DFT results

PBE run on GaBO₃ (R3̄c), constrained to the InBO₃ lattice finished: minimum optical phonon frequency ω_min at the Γ point (imaginary modes negative) = -78.98 1/cm, average ε_∞ = 4.407, long-wavelength index of refraction (isotropic average) = 2.099
EAM (force field) run on CoCu2 (P-3m1) finished: minimum optical phonon frequency ω_min at the Γ point (imaginary modes negative) = 94.33 1/cm